rev-vdW-DF2 predicts that Ta in place of one Cu atom 1.8 Å below the Cu(100) surface (remark: this method missed its lab check on pure metals) has a substitution energy (Ta taken from solid Ta, Cu returned to solid Cu) of 1.01 eV and a segregation energy (from the like site 5.4 Å deep, negative if this site is favored) of -0.07 eV. BEEF-vdW on rescaled rev-vdW-DF2 geometries predicts that Ag in place of one Rh atom 4.3 Å below the Rh(111) surface (remark: the same calculation in rev-vdW-DF2 missed its lab check on pure metals) has a substitution energy (Ag taken from solid Ag, Rh returned to solid Rh) of 1.20 eV. BEEF-vdW on rescaled rev-vdW-DF2 geometries predicts that Ta in place of one Ru atom 2.1 Å below the Ru(0001) surface (remark: the same calculation in rev-vdW-DF2 missed its lab check on pure metals) has a substitution energy (Ta taken from solid Ta, Ru returned to solid Ru) of -1.17 eV and a segregation energy (from the like site 4.2 Å deep, negative if this site is favored) of -0.49 eV. BEEF-vdW on rescaled rev-vdW-DF2 geometries gives Pd substituting for one Al atom in the top layer of Al/Ni-terminated NiAl(110) (remark: the same calculation in rev-vdW-DF2 missed its lab check on pure metals) a substitution energy (Pd taken from solid Pd, Al returned to solid Al) of 0.80 eV and a segregation energy (from the like site 4.2 Å deep, negative if this site is favored) of -0.07 eV. BEEF-vdW on rescaled rev-vdW-DF2 geometries predicts that the Al3Ti(110) slab with one Ni atom substituted at the Ti site 4.0 Å below its Al-terminated surface (remark: the same calculation in rev-vdW-DF2 missed its lab check on pure metals) has a substitution energy (Ni taken from ferromagnetic solid Ni, Ti returned to solid Ti) of 0.78 eV. BEEF-vdW on rescaled rev-vdW-DF2 geometries gives a substitutional Zn impurity at a lattice site 3.0 Å beneath the (100) surface of Mo (remark: the same calculation in rev-vdW-DF2 missed its lab check on pure metals) a substitution energy (Zn taken from solid Zn, Mo returned to solid Mo) of 0.45 eV and a segregation energy (from the like site 4.6 Å deep, negative if this site is favored) of -0.43 eV. rev-vdW-DF2 predicts that N in place of one Rh atom 0.8 Å below the Si-terminated MnP-type RhSi(011) surface (axes b < a < c, N relaxes off the site) (remark: this method missed its lab check on pure metals) has a substitution energy (N taken from gaseous NH3 minus 3/2 H2, Rh returned to solid Rh) of 2.97 eV and a segregation energy (from the like site 3.3 Å deep, negative if this site is favored) of -0.21 eV. rev-vdW-DF2 gives substitutional Ag at the Co site 4.3 Å below the Co/Si-terminated CoSi(100) surface (remark: this method missed its lab check on pure metals; the clean slab may be magnetic) a substitution energy (Ag taken from solid Ag, Co returned to ferromagnetic solid Co) of 2.85 eV. rev-vdW-DF2 predicts that the PtSi(011) slab with one Hf atom substituted at the Pt site 4.0 Å below its Si-terminated surface (lattice constants ordered b < a < c) (remark: this method missed its lab check on pure metals) has a substitution energy (Hf taken from solid Hf, Pt returned to solid Pt) of 0.67 eV. r2SCAN+rVV10 on rescaled rev-vdW-DF2 geometries predicts that Sn substituting for one Si atom at a depth of 3.8 Å in Co/Si-terminated CoSi2(110) (remark: the same calculation in rev-vdW-DF2 missed its lab check on pure metals) has a substitution energy (Sn taken from solid α-Sn, Si returned to solid Si) of 1.77 eV. BEEF-vdW on rescaled rev-vdW-DF2 geometries predicts that Cl in place of one Si atom 5.0 Å below the Ni/Si-terminated NiSi(010) surface (axes b < a < c) (remark: the same calculation in rev-vdW-DF2 missed its lab check on pure metals) has a substitution energy (Cl taken from gaseous HCl minus ½ H2, Si returned to solid Si) of 3.21 eV. RPBE on rescaled rev-vdW-DF2 geometries gives W substituted for one Mo atom 0.1 Å beneath the Mo/Si-terminated tetragonal MoSi2(110) surface (remark: the same calculation in rev-vdW-DF2 missed its lab check on pure metals) a substitution energy (W taken from solid W, Mo returned to solid Mo) of 0.64 eV and a segregation energy (from the like site 4.6 Å deep, negative if this site is favored) of 0.19 eV.